DFT results

At the r2SCAN meta-GGA level, InSn [P4/mmm] shows a worst-axis ρ0λ of 8.57 ×10⁻¹⁶ Ω m².
According to r²SCAN+rVV10, C₂₁H₃₆O₈ [P1, #1] has a conduction-band effective mass at 3° from the a axis of 3.4 m_0.
According to r²SCAN+rVV10, AsPSr₂Zn [Cmc2₁, #36] has a n(Zn 3d) per atom summed over filled states of 10, a Zn 3d-band center vs. VBM (occupied states) of -7.01 eV, a n(As 4s) per atom summed over filled states of 1.8, an As 4s-band center vs. VBM (occupied states) of -10.23 eV, a n(As 4p) per atom summed over filled states of 4.8 and an As 4p-band center vs. VBM (occupied states) of -1.82 eV.
According to r2SCAN meta-GGA, Ag₃Ni₂Y₂ [Cmmm, #65] has an ωp of 3.75 eV, a Fermi-surface rms average of vF of 4.53 ×10⁵ m/s, a ρλ of 17.1 ×10⁻¹⁶ Ω m², a lowest plasma frequency ωp of 3.57 eV, a maximum plasma frequency of 3.86 eV and a best-axis ρλ of 15.3 ×10⁻¹⁶ Ω m².
According to r2SCAN meta-GGA, Al₃Au₂Hf₃Pd [P6̄2m, #189] has a Re εr at 633 nm wavelength of 2.8 and an optical dielectric constant (imaginary part, 633 nm) of 21.
At the r²SCAN shifted to the HSE06 gap level, Ca₂O₆TaTm [P2₁/c, #14] shows a principal index of refraction at λ = 589 nm with vibration direction 50° from c of 1.98, a n (E ∥ b, λ = 589 nm) of 2.00 and a principal refractive index at 589 nm (15° from a) of 2.00.
At the r2SCAN meta-GGA level, AgRuZn₂ [P4/mmm, #123] shows a dNN(Ag–Zn) of 2.65 Å and a dNN(Ru–Zn) of 2.65 Å.
According to r2SCAN meta-GGA, ordered Ga₀.₂₅Al₀.₇₅ [I4/mmm, #139] has a ħω_p (intraband, unscreened) of 12.17 eV, a smallest principal Drude plasma energy ħω_p of 11.96 eV, a lowest volume plasmon energy Ep of 15.23 eV, a plasmonic figure of merit −ε′/ε″ at 633 nm of 1.9, a solar-weighted absorptance of an optically thick sample of 9 % and a fraction of daylight transmitted by a 10-nm-thick film of 6 %.